Computed values

According to r2SCAN on HSE06 geometries, a vacancy of O next to a vacancy of O in monoclinic HfO2 (P21/c) (charge +1, spin 1/2, on the O site with 4 Hf at a mean 2.20 Å and the O site with 3 Hf at a mean 2.08 Å, about C1 symmetry) has a spin population summed over all Hf atoms of 0.71 electrons and a spin population summed over all O atoms of 0.29 electrons. At the r2SCAN on HSE06 geometries level, a vacancy of Hf in HfZrO4 (Pc) (polar orthorhombic phase, Hf and Zr in alternate (001) planes, charge -1, spin 1/2, about C1 symmetry) (remark: the state is in doubt) shows a spin population summed over all Hf atoms of 0.01 electrons, a spin population summed over all O atoms of 1.00 electrons and a spin population summed over all Zr atoms of 0.00 electrons. At the PBEsol on HSE06 geometries level, the Si_Hf defect in hafnium(IV) silicate (I4_1/amd, no. 141) (q = +1, S = 1/2, approximately C1 symmetry) (remark: a lower, rearranged state exists) shows a spin population summed over all Hf atoms of -0.01 electrons, a spin population summed over all O atoms of 1.02 electrons and a spin population summed over all Si atoms of -0.01 electrons.